Compound & Symmetry & Case & Functional & Remark & Result \\
\hline
cubic Ni$_{2}$TiIn & Fm$\bar{3}$m & - & DFT (PBEsol) & - & electron-phonon resistivity at 300 K along the direction of highest conductivity 62.59 micro-ohm cm; maximum-to-minimum directional resistivity ratio 1.00; phonon-limited electrical resistivity at 77 K from the Ziman formula 12.83 micro-ohm cm; phonon-limited (1/ρ)(dρ/dT) at T = 300 K 0.35 % per K; τ$_{Drude}$(300 K) 5.5 fs; ħω_p (PBEsol) 3.78 eV \\
orthorhombic BeSiF$_{6}$ & Imm2 & - & DFT (r2SCAN) & - & mean atomic volume 11.3 Å³/atom \\
orthorhombic La$_{3}$Si$_{3}$H$_{2}$ & Cmcm & - & r²SCAN+rVV10 & the magnetic order is undecided & net magnetization 0.08 Bohr magnetons per atom \\
trigonal Cu$_{2}$Zr$_{2}$Te$_{5}$ & P$\bar{3}$m1 & no spin & DFT (r2SCAN) & - & ΔH$_{f}$ -0.72 eV atom⁻¹ \\